Computed values

DFT-r2SCAN run on Σ21 (4-21)[11-2] symmetric tilt grain boundary in bcc W (remark: not checked against measurements) finished: separation energy = 5.10 J m⁻²
RPBE run on Σ3 [1-10] asymmetric tilt grain boundary with (552)/(112) boundary planes in fcc Ir (remark: not checked against measurements) finished: separation energy = 4.25 J m⁻²
DFT-PBEsol run on symmetric Σ25 (430) [001] tilt grain boundary of FCC Rh (remark: not checked against measurements) finished: separation energy = 4.47 J m⁻²
DFT-PBEsol run on Σ61 (954)[-111] symmetric tilt grain boundary in bcc Mo (remark: not checked against measurements) finished: separation energy = 5.19 J m⁻²
DFT-PBEsol run on Σ75 (7-51)[11-2] symmetric tilt grain boundary in fcc Au (remark: not checked against measurements; a lower structure may exist; the work of separation may be too high; may not be converged; may depend on the cell's size; the boundary is a wide layer) finished: separation energy = 2.10 J m⁻²
DFT-PBEsol run on Sigma-5 (310)[001] symmetric tilt grain boundary in face-centred cubic Cu (remark: not checked against measurements) finished: separation energy = 2.97 J m⁻²
DFT-r2SCAN run on the Σ5 (001) twist grain boundary in CsCl-type RhAl (remark: not checked against measurements) finished: separation energy = 3.34 J m⁻²
DFT-PBEsol run on the MnP-type NiSi(010) / 12.3 N atoms per nm² / MnP-type NiSi(010) junction, listed from the bottom up, close-packed rows parallel (remark: the same calculation in r2SCAN missed its lab check; an idealized interface; the parted faces rebuild; a lower structure may exist) finished: work of separation W_sep at the weakest plane = 2.12 J m⁻²
DFT-PBEsol run on Σ17 (223)[1-10] symmetric tilt grain boundary in L12 Al3Sc (remark: not checked against measurements) finished: separation energy = 2.27 J m⁻²
DFT-r2SCAN run on Σ59 (553)[1-10] symmetric tilt grain boundary in rock-salt MgO (remark: not checked against measurements) finished: separation energy = 2.99 J m⁻²
DFT-PBEsol run on Σ5 (310)[001] symmetric tilt grain boundary in rock-salt HfN (remark: not checked against measurements; a lower structure may exist) finished: separation energy = 2.45 J m⁻²
DFT-r2SCAN run on the CsCl-type RuAl(110) / 7.9 O atoms per nm² / CsCl-type RuAl(110) junction, listed from the bottom up, close-packed rows parallel (remark: this method missed its lab check; an idealized interface; the parted faces rebuild) finished: work of separation W_sep at the weakest plane = 3.33 J m⁻²
DFT-r2SCAN run on the Σ15 (5-12)[11-2] symmetric tilt grain boundary in rock-salt TiN (remark: not checked against measurements) finished: separation energy = 2.24 J m⁻²
RPBE run on Σ = 33 (225)[1-10] symmetrical tilt GB in CsCl-type IrAl (remark: not checked against measurements) finished: separation energy = 3.05 J m⁻²
DFT-r2SCAN run on the Σ17 (334)[1-10] symmetric tilt grain boundary in fcc Al (remark: not checked against measurements) finished: separation energy = 1.49 J m⁻²
DFT-r2SCAN run on NiAl(110)/Cl/NiAl(110) sandwich (CsCl-type NiAl, 12.1 Cl atoms per nm²), listed from the bottom up, close-packed rows parallel (remark: this method missed its lab check; an idealized interface; the parted faces rebuild; a small or negative work is unsure; a lower structure may exist) finished: work of separation W_sep at the weakest plane = 0.04 J m⁻²